## amorphous Si<sub>3</sub>N<sub>4</sub>, surface groups: 4.3 NH<sub>2</sub>/nm² + 4.3 NH/nm², reaction RuO4 → RuO4* (in which the surface's Si-N bond parts) at a full inhibitor layer of benzenethiol (bound by PhSH + NH2* → C6H5S* + NH3; 3.4 per nm²), slab cell with a surface area of 1.16 nm²
optB88-vdW//r²SCAN+rVV10 results
remark: not checked against measurements; from a constrained structure, not a true saddle; its edge-sharing tetrahedra may be unusually reactive; one patch of a glass that a learned potential made; the slab has a lower form
transition-state energy relative to the separated reactants: 2.64 eV
energy barrier with respect to the adsorbed state: 3.07 eV
E<sub>TS</sub>(inhibited) − E<sub>TS</sub>(uninhibited), each at its best site: 2.45 eV

## InGaZnO<sub>4</sub> in P2/m, point defect Zn<sub>Ga</sub>, Ga and Zn ordered in rows, charge +1, spin 1, about Cs symmetry, nucleus: Ga with 5 O at 1.85 to 2.15 Å, 1.93 Å from the atom with the most spin, mean of 2 alike
r²SCAN on HSE06 geometries results
remark: a mean over unlike nuclei or directions; the isotropic part lacks core polarization; in a test radical the isotropic part was over 25% off the all-electron value
isotropic hyperfine parameter a(⁶⁹Ga): -16.8 MHz
axial hyperfine coupling constant b of ⁶⁹Ga (with A∥ = a + 2b): -0.29 MHz

## SiH<sub>2</sub>F<sub>2</sub>* → SiHF<sub>2</sub>* + H* on Ni/Si-terminated NiSi(111)
harmonic transition-state theory on rev-vdW-DF2 results
remark: this method missed its lab check on barriers
lg(k<sub>fwd</sub>/s⁻¹) at 200 °C: 9.5
lg(k<sub>fwd</sub>/s⁻¹) at 300 °C: 9.8
lg(k<sub>fwd</sub>/s⁻¹) at 400 °C: 10.0
log10 of the reverse rate constant in s⁻¹ at 300 °C, per site at unit coverages: 0.7
log10 γ at 300 °C, γ = reaction probability per gas-surface collision: -3.2

## gas-phase bond fission of CHF<sub>2</sub>CH<sub>2</sub> yielding C<sub>2</sub>H<sub>3</sub>F + F, parent molecule: 2,2-difluoroethyl radical
ωB97M-V//ωB97X-D3(BJ) results
remark: not checked against measurements
bond dissociation energy (BDE) at 0 K: 2.27 eV